Q: What does r²SCAN+D3(BJ) give for BaGa2Al2 [Imm2]?
A: The density of states within about 0.2 eV of the Fermi level is 0.213 states/eV per atom.

Task: estimate the revPBE result for monoclinic Fe₃CoB₄ [Pm].
Answer: density of states within about 0.2 eV of the Fermi level 0.683 states/eV per atom, spin polarisation near the Fermi level -70.76 % and largest spin moment on one atom 1.311 μB